Within PBE, NbTa (Cmmm) (keeping the TaMo lattice) is found to have an electronic density of states at the Fermi level N(E_F) of 1.323 states/eV per atom, an average band velocity magnitude at E_F of 5.589 10⁵ m/s, a Hill shear modulus of 58.03 GPa, a Young's modulus E in the Hill approximation of 161.1 GPa, a Voigt-Reuss-Hill Poisson ratio ν_VRH of 0.388 and an aggregate compressional wave velocity V_P of 4.856 km s⁻¹.

Within PBE, AlYScN₃ (P3m1) is found to have a mean atomic volume of 14.5 A^3/atom.

MnZnOS (P3m1) was studied in SevenNet-l3i5 (machine-learned potential), where its lowest optical phonon frequency at Γ (imaginary shown as negative) equals 77.92 1/cm.

Within PBE, κ-CoMo₄Zr₉ is found to have a max. atomic spin moment m_s of 0.000 μB.

Ni₃Co₃Mn₂ (P4̄m2) was studied in MEAM (force field), where its lowest optical phonon frequency at Γ (imaginary shown as negative) equals 139.8 1/cm.

Mg₂Cd₄S₃Se₃ (P3m1) was studied in PBEsol, where its hole conductivity effective mass (directional harmonic mean) equals 0.400 m0.

Ni₂Pt₃Co₅ (P4/mmm) was studied in PBEsol, where its mass density equals 13.82 g/cm^3, its avg. NN distance r_NN equals 2.528 Å, its lattice constant a equals 2.609 Å, its lattice parameter c equals 17.60 Å and its average nearest-neighbor distance at the 12-coordinate Co site equals 2.571 Å.

Within r2SCAN, W₂TaZrSi₈ (C222) (uniaxial strain ε = -3% along [100]) is found to have a mean density of states in a window of roughly ±0.4 eV centred on E_F of 0.347 states/eV per atom.

B1 calcium sulfide was studied in PBE, where its ⟨ε_∞⟩ equals 4.991, its direction-averaged n(0) equals 2.234 and its signed birefringence (n_ε − n_ω) equals 0.000.

Co₂GeSi (P2₁) (uniaxial strain ε = +4.5% along [100]) was studied in CHGNet 0.3.0 (machine-learned potential), where its energy relative to the unstrained structure equals 3.857 meV/atom and its σ_uniaxial (tensile > 0) equals 2.030 GPa.

TaSiCSn (Pmm2) ((001) in-plane biaxial strain of -0.8%) was studied in PBEsol, where its mean atomic volume equals 16.3 A^3/atom.

Within PBE+D3(BJ), ReMo₃S₈ (P6̄m2) ((0001) in-plane biaxial strain of -1.5%) is found to have a mean density of states in a window of roughly ±0.4 eV centred on E_F of 0.238 states/eV per atom, an energy relative to the unstrained structure of 5.069 meV/atom and an average in-plane stress (σ_xx + σ_yy)/2 (tensile > 0) of -3.391 GPa.

Within PW91, WHfN (Cmmm) (remark: doubtful: it includes the strain energy of another functional's geometry) is found to have an enthalpy of formation of -0.65 eV atom⁻¹.

Within MACE-MPA-0 (machine-learned potential), NiRuSi₄ (R3̄m) is found to have an elastic stiffness constant C44 of 21.36 GPa, a Voigt-Reuss-Hill Poisson ratio ν_VRH of 0.443, an aggregate compressional wave velocity V_P of 5.830 km s⁻¹, a polycrystalline transverse sound velocity of 1.861 km s⁻¹ and a Debye temperature derived from elastic moduli of 259.5 K.

Within PBE, Ti₃CaBa₂O₉ (P4/mmm) ((001) in-plane biaxial strain of +1%) is found to have a lattice constant a of 4.021 Å, a lattice parameter c of 11.85 Å, a mass density of 5.218 g/cm^3, an avg. NN distance r_NN of 2.146 Å, a shortest Ba–neighbor distance in the first coordination shell of 2.844 Å and a longest Ba bond length in the first coordination shell of 2.880 Å.

Experimentally, Sn3N4 (γ, spinel, Fd-3m) has a band gap of 1.55 eV. Within HSE06, beta-Sn3N4 (P63/m) is found to have a theoretical min. direct gap of 1.369 eV.